Simulation summary

We ran r²SCAN on the (114) surface of HfNi3 (I4/mmm) (no spin) and found that its work function is 4.59 eV.

We ran r²SCAN on the (001) surface plane of tetragonal Zr$_{4}$MoGe$_{3}$ (I4/mcm) and found that its work function is 3.77 eV.

We ran r²SCAN on the (105) facet of ThCr2Si2-type NdCo₂Si₂ (without spin polarization) and found that its work function is 3.41 eV.

We ran r²SCAN on the (211) surface plane of L12 Pd$_{3}$Sn and found that its work function is 4.53 eV.

We ran r²SCAN on the (101) surface plane of orthorhombic Li$_{2}$PdGeO$_{4}$ (Pnnm) and found that its work function is 5.09 eV.

When the (102) surface of PdSn (Pnma) is calculated with r²SCAN, the work function is 4.40 eV.

When the (11$\bar{2}$0) surface plane of trigonal LiPd$_{2}$Al$_{3}$ (P$\bar{3}$m1) is calculated with r²SCAN, the work function is 3.98 eV.

When the (011) surface plane of orthorhombic NiIrSb$_{2}$ (Pnnm) (no spin) is calculated with r²SCAN+rVV10, the work function is 4.75 eV.

When the (10$\bar{1}$1) surface plane of hexagonal Pt$_{2}$ZrAl (P6$_{3}$/mmc) is calculated with r²SCAN, the work function is 3.69 eV.

We ran r²SCAN on the (100) surface of Mo3As (Pm-3n) and found that its work function is 4.21 eV.

When the (411) surface plane of cubic neodymium digermanate (Fd$\bar{3}$m) is calculated with r²SCAN, the work function is 5.61 eV.

When the (0001) surface plane of rhombohedral Ca$_{3}$Sc$_{8}$Ga$_{3}$S$_{16}$ (R$\bar{3}$m) is calculated with r²SCAN+rVV10, the work function is 3.94 eV.